Calculated properties

Compound & Case & Method & Remark & net Mo GPC at 100 °C [atoms/nm²] & net Si GPC at 100 °C [atoms/nm²] & net Mo GPC at 200 °C [atoms/nm²] & net Si GPC at 200 °C [atoms/nm²] & net Mo GPC at 300 °C [atoms/nm²] & net Si GPC at 300 °C [atoms/nm²] \\
\hline
thermal ALD of MoSi2 on Si-terminated hexagonal MoSi2(10-11) from MoO2Br2, then Si2Cl6, then H2 & doses: 10 Pa for 2 s then 100 Pa for 10 s then 100 Pa for 10 s, with 5 s purges & a mean-field microkinetic model on RPBE//rev-vdW-DF2 (worse than guessing on published processes) & this model missed its lab check; some by-products' volatility is assumed; saturation is unsure, as dense layers rebuild the surface; no growth of MoSi2, with solid SiO2 favoured; that may be false, as this functional puts deposition too far uphill & 0.00 & 0.00 & 0.00 & 0.00 & 0.00 & 0.00 \\